In$_{2}$GaBNP$_{3}$ (space group P1)
functional: HSE06
a: 5.275 Å
b-axis length: 5.292 Å
c lattice constant: 6.124 Å
density ρ: 4.965 g/cm^3
average nearest-neighbour interatomic distance: 1.960 Å
min. In–1NN distance: 2.211 Å

Ba$_{4}$Sr$_{6}$CoPd intermetallic (space group Pmmm)
functional: MACE-MPA-0 (machine-learned potential)
minimum optical phonon frequency ω$_{min}$ at the Γ point (imaginary modes negative): 16.88 1/cm

CuCN (space group P6mm), +1.2% biaxial strain in the (11-20) plane
functional: PBEsol
harmonic mean of the directional hole effective masses: 2.135 m₀
E(ε) − E(0): 3.887 meV/atom
⟨σ$_{∥}$⟩ (tension positive): 4.025 GPa

CrPt$_{4}$ intermetallic (space group P$\bar{1}$), biaxial ε$_{∥}$ = -2.4%, (100) plane
functional: PBEsol
average volume per atom: 14.1 Å^3/atom

IrCo$_{6}$Ti$_{5}$ intermetallic (space group Cmmm)
functional: SevenNet-l3i5 (machine-learned potential)
ΔH$_{f}$: -0.41 eV/atom

Mg$_{2}$CoCuO$_{6}$ (magnesium cobalt copper oxide) (space group R3)
functional: PBEsol
net spin moment: 0.10 μB/atom

CoAgSn$_{2}$ intermetallic (space group P$\bar{3}$m1)
functional: PET-OMat-S (machine-learned potential)
shear modulus (VRH average): 26.45 GPa
aggregate Young's modulus Y (VRH): 71.20 GPa
elastic constant C$_{11}$: 111.8 GPa
elastic constant C$_{12}$: 67.81 GPa
elastic constant C$_{13}$: 52.37 GPa
elastic constant C$_{33}$: 124.0 GPa

SrCaPtCuAl4 (space group C2), C2 order
functional: r2SCAN+SOC
remark: doubtful: it includes the strain energy of another functional's geometry
ΔH$_{f}$: -0.61 eV/atom

VGaSe2 (space group R-3m)
functional: r2SCAN
average volume per atom: 21.0 Å^3/atom

ZrSc$_{5}$Ru$_{8}$In$_{2}$ intermetallic (space group P2/m)
functional: N12
ΔH$_{f}$: -0.43 eV/atom

Ti$_{2}$Co$_{4}$GaAl intermetallic (space group P4/mmm), ordered P4/mmm structure with 100% unlike-atom pairs
functional: PBEsol+DMFT
max. long-lived d moment (PM state): 0.361 Bohr magnetons
largest instantaneous d-shell moment m$_{inst}$: 1.581 Bohr magnetons
mass enhancement m*/m: 1.688

FePt4Zn (space group P4/mmm), -1.5% biaxial strain in the (001) plane
functional: r2SCAN
average volume per atom: 14.3 Å^3/atom

Sn$_{4}$Se$_{3}$SC$_{4}$N$_{4}$F$_{4}$ (space group Pm), biaxial ε$_{∥}$ = -0.75%, (001) plane
functional: GW (G₀W₀@PBEsol)
calculated E$_{g}$: 3.83 eV

CuGaSnSe$_{4}$ (copper gallium tin selenide) (space group I$\bar{4}$)
functional: HSE03
calculated lowest direct bandgap: 1.388 eV

Ni$_{3}$Au$_{2}$CuSn$_{2}$ intermetallic (space group Pm)
functional: HSE06
D(E) averaged from about 0.2 eV below to about 0.2 eV above E$_{F}$: 0.339 states/eV per atom

Rb$_{2}$GeClBr$_{5}$ (space group I4mm), (001) in-plane biaxial strain of +2.4%, no out-of-plane cell relaxation
functional: PBEsol+D3
calculated E$_{g}$: 1.12 eV

BaSr2Ca3 (space group P4/mmm), -2% biaxial strain in the (100) plane
functional: PBEsol
D(E) averaged from about 0.2 eV below to about 0.2 eV above E$_{F}$: 1.426 states/eV per atom
E(ε) − E(0): -0.033 meV/atom
⟨σ$_{∥}$⟩ (tension positive): -0.045 GPa

ZrW$_{2}$MoSe$_{3}$S$_{5}$ (space group Pm), +1% [100] uniaxial strain
functional: r2SCAN+D3(BJ)
average volume per atom: 20.0 Å^3/atom

W3MoO12 (space group Pmmm), +0.8% biaxial strain in the (010) plane
functional: r2SCAN
first-shell W bond distance (max.): 1.917 Å
lattice strain perpendicular to the (010) planes: -0.616 %

Re$_{3}$Ge (rhenium germanide) (space group I4/mmm), in the unit cell of Mn$_{3}$Ge
functional: HSE06
calculated E$_{g}$: 0.00 eV

Co$_{4}$CuSe$_{8}$ (cobalt copper selenide) (space group F$\bar{4}$3m), +2.4% [001] uniaxial strain
functional: HSE06
calculated E$_{g}$: 0.00 eV

CI$_{5}$NS$_{2}$ (space group P$\bar{1}$)
functional: GAM
remark: doubtful: it includes the strain energy of another functional's geometry
ΔH$_{f}$: 0.08 eV/atom

D019 Fe$_{3}$Ga (space group P6$_{3}$/mmc), biaxial ε$_{∥}$ = -1.5%, (0001) plane
functional: PBEsol
calculated E$_{g}$: 0.00 eV

Ti$_{2}$PtAl$_{3}$ intermetallic (space group P6$_{3}$/mmc)
functional: r2SCAN
a: 5.180 Å
c lattice constant: 8.103 Å
density ρ: 6.556 g/cm^3
average nearest-neighbour interatomic distance: 2.675 Å